Calculations on tetragonal PdPtAgZn (I4/mmm, No. 139) with PET-OMAD-S (machine-learned potential) yield an elastic stiffness constant C44 of 80.76 GPa, a ν_H of 0.356, a speed of sound (longitudinal, polycrystalline) of 4.153 km s⁻¹, a transverse acoustic velocity v_T in polycrystalline form of 1.963 km s⁻¹ and a Debye temperature (elastic) of 268.4 K.
Calculations on rhombohedral BaMg2As2O8 (R-3, No. 148) with SevenNet-0 (machine-learned potential) yield an elastic stiffness constant C44 of 33.35 GPa, a ν_H of 0.226, a speed of sound (longitudinal, polycrystalline) of 4.989 km s⁻¹, a transverse acoustic velocity v_T in polycrystalline form of 2.968 km s⁻¹ and a Debye temperature (elastic) of 407.8 K.
With MACE-MPA-0 (machine-learned potential), we obtain for rhombohedral LaRhH6 (R-3m, No. 166) an elastic stiffness constant C44 of 23.70 GPa, a ν_H of 0.284, a speed of sound (longitudinal, polycrystalline) of 4.607 km s⁻¹, a transverse acoustic velocity v_T in polycrystalline form of 2.530 km s⁻¹ and a Debye temperature (elastic) of 397.2 K.
Calculations on rhombohedral HoKSe2 (R-3m, No. 166) with PET-OMat-S (machine-learned potential) yield an elastic stiffness constant C44 of 21.93 GPa, a ν_H of 0.237, a speed of sound (longitudinal, polycrystalline) of 3.625 km s⁻¹, a transverse acoustic velocity v_T in polycrystalline form of 2.128 km s⁻¹ and a Debye temperature (elastic) of 227.9 K.